DFT results

Calculations on the gas-phase reaction PdCp(allyl) + NH3 → Pd(allyl)(NH2) + CpH with PBE0-D3(BJ) (remark: not checked against measurements; the saddle lies below the separated products; the barrier from the reactants' complex may be much higher) yield a ΔH‡ (298 K), one step, relative to separated reactants of 73.5 kJ/mol and an entropic term ΔS‡ of the one-step barrier at 298 K and 1 bar, measured from separated reactants of -153 J/(mol K). Calculations on the gas-phase abstraction Ru(cymene)(tmm) + H → Ru(cyclo[C(CH(CH2)(CH3))CHCHC(CH3)CHCH])(tmm) + H2 (cymene: p-cymene, tmm: trimethylenemethane) with ωB97M-V//ωB97X-D3(BJ) (remark: this method missed its lab check on activation energies) yield an enthalpic barrier at 298 K from infinitely separated reactants along the doublet reaction path of 38.6 kJ/mol. Calculations on the gas-phase reaction NiCp2 + HF → NiCpF + CpH with ωB97M(2)//PBE0-D3(BJ) (remark: not checked against measurements; far from the other functionals; the barrier from the reactants' complex may be much higher) yield a ΔH‡ (298 K), one step, relative to separated reactants of 103.3 kJ/mol. Calculations on the gas-phase formation of WO<sub>2</sub>(NH<sub>2</sub>NH)Cl and HCl from WO<sub>2</sub>Cl<sub>2</sub> and N<sub>2</sub>H<sub>4</sub> by protonolysis with r²SCAN-D4//ωB97X-D3(BJ) (remark: the same calculation in ωB97M-V missed its lab check on activation energies; the saddle lies below the separated products) yield a singlet TS enthalpy relative to isolated reactants (T = 298 K) of -0.8 kJ/mol. Calculations on the gas-phase reaction SiClI3 → SiClI + I2 with RPBE//ωB97M-V (remark: the same calculation in ωB97M-V missed its lab check on main-group barriers) yield an activation enthalpy at 298 K (one step) of 249.1 kJ/mol. With PW6B95-D3(BJ)//ωB97X-D3(BJ), we obtain for the gas-phase silylation Ni(CH2CHCH2)Cp + SiH2Cl2 → Ni(SiHCl2)Cp + CH3CHCH2 (remark: not checked against measurements; part of the path wasn't followed, so the barrier may be higher) a singlet TS enthalpy relative to isolated reactants (T = 298 K) of 59.0 kJ/mol. Calculations on the gas-phase reaction AlH2(OiPr) → AlH2(OH) + propene with ωB97M-V//PBE0-D3(BJ) (remark: not checked against measurements) yield an enthalpy of activation at 298 K (one step) of 259.0 kJ/mol, a single-step Gibbs free energy barrier at 298 K and 1 bar of 256 kJ/mol, a single-step Gibbs free energy barrier at 500 K and 1 bar of 253 kJ/mol and a single-step Gibbs free energy barrier at 700 K and 1 bar of 251 kJ/mol. Calculations on the gas-phase reaction B(NEt2)3 + HF → BF(NEt2)2 + HNEt2 with ωB97M(2)//PBE0-D3(BJ) (remark: not checked against measurements; the barrier from the reactants' complex may be much higher) yield a ΔH‡ (298 K), one step, relative to separated reactants of 39.8 kJ/mol. With PBE0-D3(BJ), we obtain for the gas-phase reaction AsH2(OH) → AsH + H2O (remark: not checked against measurements; the products need a change of spin) an enthalpy of activation at 298 K (one step) of 211.7 kJ/mol and an entropy of activation at 298 K and 1 bar (one step) of 6 J/(mol K). Calculations on the gas-phase abstraction Ru(C6H6)(chd) + CH3 → Ru(cyclo[CH2CHCHCHCHCH])(C6H6) + CH4 (chd: 1,3-cyclohexadiene) with r²SCAN-D4//ωB97X-D3(BJ) (remark: the same calculation in ωB97M-V missed its lab check on activation energies) yield an enthalpic barrier at 298 K from infinitely separated reactants along the doublet reaction path of 18.0 kJ/mol. Calculations on the gas-phase reaction Ta(CH3)3Cl2 → Ta(CH2)(CH3)Cl2 + CH4 with r²SCAN+rVV10//PBE0-D3(BJ) (remark: the same calculation in ωB97M-V missed its lab check on main-group barriers) yield an activation enthalpy at 298 K (one step) of 151.8 kJ/mol. With PBE0-D3(BJ), we obtain for the gas-phase reaction SiPh(OMe)3 + HF → SiPhF(OMe)2 + MeOH (remark: not checked against measurements; the barrier from the reactants' complex may be much higher) a ΔH‡ (298 K), one step, relative to separated reactants of 46.7 kJ/mol and an entropic term ΔS‡ of the one-step barrier at 298 K and 1 bar, measured from separated reactants of -167 J/(mol K). Calculations on the gas-phase reaction AlMe2(nPr) → AlHMe2 + propene with ωB97M-V//PBE0-D3(BJ) (remark: this method missed its lab check) yield an enthalpy of activation at 298 K (one step) of 116.6 kJ/mol, a single-step Gibbs free energy barrier at 298 K and 1 bar of 124 kJ/mol, a single-step Gibbs free energy barrier at 500 K and 1 bar of 127 kJ/mol and a single-step Gibbs free energy barrier at 700 K and 1 bar of 129 kJ/mol. Calculations on the gas-phase reaction HfI4 + Si(NH2)4 → Hf(NH2)I3 + SiI(NH2)3 (second reactant: a molecular model of an amino group; surface modeled: silicon nitride) with r²SCAN-D4//ωB97X-D3(BJ) (remark: not checked against measurements; the saddle lies below the separated products; another of the model's groups binds in the highest saddle, which may lie too low) yield a singlet TS enthalpy relative to isolated reactants (T = 298 K) of -42.9 kJ/mol. With optB88-vdW//PBE0-D3(BJ), we obtain for the gas-phase reaction Al(CH3CH(CH2)CH3)2Br → AlH(CH3CH(CH2)CH3)Br + CH3C(CH2)CH3 (remark: the same calculation in ωB97M-V missed its lab check on main-group barriers; the saddle lies below the separated products) an activation enthalpy at 298 K (one step) of 89.9 kJ/mol. With ωB97M(2)//PBE0-D3(BJ), we obtain for the gas-phase reaction BMe2(NEt2) → BHMe2 + EtN=CHMe (remark: not checked against measurements) an enthalpy of activation at 298 K (one step) of 232.2 kJ/mol.